Computed values

compound; theory; remark; activation barrier from the separately adsorbed reactants [eV]
surface reaction Ti(NH2)I3(ads) + H(ads) → Ti(NH2)I2(ads) + HI(ads) on N/Ti-terminated TiN(100); optB88-vdW//rev-vdW-DF2; "the same calculation in rev-vdW-DF2 missed its lab check; only an estimate, as no saddle converged; the top lies below the separated reactants or products"; 1.94